{"compound": "bare Ru(0001) surface", "system": "reaction C2F3O2* → CF3* + CO2 at a full inhibitor layer of CF3COOH (bound by CF3COOH → C2O2F3* + ½ H2; 6.3 per nm²), surface cell area 1.57 nm²", "method": "rev-vdW-DF2//r2SCAN+rVV10", "remark": "r2SCAN+rVV10 missed its lab check on layers' densities and losses; other bonds change too; the gaseous product is hardly bound there", "ΔEr (products adsorbed on the surface) [eV]": 1.53}
{"compound": "α-cristobalite SiO2(101) with 4.9 single silanols per nm²", "system": "band of the bend of OH bonded to Si (the lower in wavenumber of 2 such; 3 modes per cell) at the reacting site after the step O-H* + SiPh(OMe)3 → O-SiPh(OMe)2* + MeOH, 1.6 nm² cell", "method": "r2SCAN+rVV10", "remark": "such values missed their lab check in r2SCAN+rVV10; the product may have lower forms", "harmonic wave number of the lowest-energy mode in the band [1/cm]": 894, "highest harmonic frequency in the band [1/cm]": 931, "harmonic vibrational wavenumber for light polarised along the surface normal [1/cm]": 928, "IR frequency in the harmonic approximation, with the E-field along the surface [1/cm]": 904}
{"compound": "ZnInGaO4", "space_group": "R3m", "system": "Er on Zn's site, ordered model, charge +1, no free-carrier scattering, 1e20 defects/cm³", "method": "HSE06 (partly with r2SCAN force constants) + T-matrix and Boltzmann transport", "remark": "the same calculation in r2SCAN missed its lab check on dopants that give free carriers; the defect's scattering is probably a little low; the real, disordered material conducts heat much less well", "mean phonon-defect scattering rate τ⁻¹ at 0.5 THz from the force-constant perturbation VK alone [ns⁻¹]": 0.021, "mean phonon-defect scattering rate τ⁻¹ at 1 THz from the force-constant perturbation VK alone [ns⁻¹]": 0.27, "mean phonon-defect scattering rate τ⁻¹ at 1.5 THz from the force-constant perturbation VK alone [ns⁻¹]": 1.8, "mean phonon-defect scattering rate τ⁻¹ at 2 THz from the force-constant perturbation VK alone [ns⁻¹]": 4.5, "mean phonon-defect scattering rate τ⁻¹ at 3 THz from the force-constant perturbation VK alone [ns⁻¹]": 43, "mean phonon-defect scattering rate τ⁻¹ at 4 THz from the force-constant perturbation VK alone [ns⁻¹]": 16}
{"compound": "amorphous HfO2 with 6.7 OH/nm²", "system": "reaction O-H* + Ru(EtCp)2 → O-Ru(EtCp)* + EtCpH (Ru(EtCp)2 = bis(ethylcyclopentadienyl)ruthenium) at a full inhibitor layer of 3-hexyne (bound by hexyne + H* → C6H11*; 2.5 per nm²), less one molecule per cell,, surface cell area 1.19 nm²", "method": "rev-vdW-DF2//r2SCAN+rVV10", "remark": "not checked against measurements; crowded by its periodic images; from a constrained structure, not a true saddle; one patch of a glass that a learned potential made", "transition-state energy relative to the adsorbed state [eV]": 2.37}
{"compound": "zinc blende SiGe", "space_group": "F-43m", "system": "migration of the magnesium interstitial, an ordered alloy, path: the lowest for long-range travel, charge +2", "method": "DFT (r2SCAN)", "remark": "not checked against measurements", "migration energy barrier [eV]": 0.94, "ΔVm (> 0 if the migration barrier rises under compression) [Å3]": 5.1, "slope of migration energy vs. tensile biaxial strain in the (001) plane [meV/%]": -35, "minimum strain derivative of the migration barrier over orientations, uniaxial stress along [110] (tensile strain positive) [meV/%]": -38, "max. dE_m/dε over orientations (uniaxial stress ∥ [110], tensile ε > 0) [meV/%]": 4}
{"compound": "β-ZrF4(100)", "system": "reaction ZrBr2* + F* + SiBr4(g) → ZrBr3* + SiFBr3(g) at a top Zr atom (originally bonded to 6 F), 1.54 nm² cell", "method": "HSE06-D3(BJ)//r2SCAN+rVV10", "remark": "not checked against measurements; a state may be metastable", "reaction energy of the ligand uptake step [eV]": 0.08}
{"compound": "diamond cubic Si", "space_group": "Fd-3m", "system": "Ge on Si's site next to interstitial Si, charge -1, spin 1/2, about Cs symmetry, nucleus: Si with 4 Si at 2.36 to 2.37 Å, 2.94 Å from the atom with the most spin, mean of 2 alike", "method": "DD-PBE0 on HSE06 geometries", "remark": "probably depends on the cell's size; sensitive to the k-mesh; the isotropic part lacks core polarization", "²⁹Si isotropic hyperfine coupling constant [MHz]": -87.0, "²⁹Si anisotropic hyperfine parameter b (with A∥ = a + 2b) [MHz]": -1.86}
{"compound": "amorphous Si3N4 with 4.3 NH2 and 4.3 NH per nm², carrying the product of N-H* + WCl5 → N-WCl4* + HCl", "system": "reaction WCl4* + H2 → WHCl3* + HCl, 1.16 nm² cell, gas at 10 Pa", "method": "transition-state theory on rev-vdW-DF2//r2SCAN+rVV10", "remark": "not checked against measurements; its edge-sharing tetrahedra may be unusually reactive; one patch of a glass that a learned potential made; the slab has a lower form", "log10(net TOF / s⁻¹) at 150 °C, without competing reactions": -11.6, "log10(net TOF / s⁻¹) at 250 °C, without competing reactions": -8.9, "log10(net TOF / s⁻¹) at 350 °C, without competing reactions": -7.1, "log10(net TOF / s⁻¹) at 450 °C, without competing reactions": -5.8}
{"compound": "gas-phase ligand exchange between BBr3 and BH3 to form BHBr2 and BH2Br", "method": "transition-state theory with Eckart tunneling on CCSD(T)//ωB97X-D3(BJ)", "remark": "not checked against measurements; overstated, as the saddle lies below the reactants; its basis overbinds saddles with such heavy atoms, so the barrier is probably too low", "log10 k_HPL at 100 °C (k in cm³/molecule/s)": -12.0, "log10 k_HPL at 200 °C (k in cm³/molecule/s)": -12.1, "log10 k_HPL at 300 °C (k in cm³/molecule/s)": -12.2, "log10 k_HPL at 400 °C (k in cm³/molecule/s)": -12.2}
{"compound": "amorphous 3:1:2 indium-gallium-zinc oxide", "system": "H atom (of a hydroxyl; nearest O at 0.970 and 2.47 Å; its O has Zn at 2.02 Å (which has 4 O), In at 2.13 Å (5 O), In at 2.38 Å (5 O)) at interstitial H (charge +1; as a hydroxyl; nearest metals Zn at 2.5 Å, In at 2.5 Å, Zn at 2.7 Å, In at 2.8 Å and Ga at 3.5 Å)", "method": "HSE06 on r2SCAN geometries", "remark": "such values missed their lab check, which had only other elements; a learned potential made the glass; includes a lasting rearrangement of the glass", "²H QCC (C_Q) [MHz]": 0.288, "quadrupolar asymmetry": 0.05}
{"compound": "[AuBr(H2O)3]2+ in water", "system": "square planar, spin multiplicity 1", "method": "B3LYP-D4/C-PCM with no outer waters", "internuclear distance of the Au–Br bond [Å]": 2.414, "shortest Au–O(aqua) bond length [Å]": 2.020, "length of the longest gold–water bond [Å]": 2.099}
{"compound": "an O vacancy in amorphous In-Ga-Zn oxide (In:Ga:Zn = 1:3:2)", "system": "mean over 4 sites with 1 In + 2 Ga around the O site", "method": "hybrid DFT (HSE06)", "remark": "a learned potential made the glass; not checked against measurements", "minimum activation energy for a single vacancy jump, charge state +2 [eV]": 0.91}